PdSi on InGaP2(001); r²SCAN with HSE06 band edges (remark: this method failed a lab check: a barrier's change between two contacts on one III–V crystal; this method failed a lab check: a barrier's change between two nitrides or other such compounds on Si or Ge); Ec − EF at the interface 1.03 eV; EF − Ev at the interface 0.706 eV
ML MoS2 in contact with Mg(0001); r²SCAN+rVV10 with HSE06 band edges (remark: this method failed a lab check: a barrier's change between two contacts, against spectra); Ec − EF at the interface 0.401 eV; EF − Ev at the interface 1.68 eV
ML WSi2N4 in contact with Sn(100); r²SCAN+rVV10 with HSE06 band edges (remark: this method failed a lab check: a barrier's change between two contacts, against spectra); Ec − EF at the interface 1.11 eV; EF − Ev at the interface 1.59 eV
WSi2(001) (I4/mmm) contact to CuAlS2(101) (I-42d); r²SCAN+rVV10 with HSE06 band edges (remark: this method failed a lab check: a barrier's change between two metals on one substrate); Ec − EF at the interface 1.68 eV; EF − Ev at the interface 1.45 eV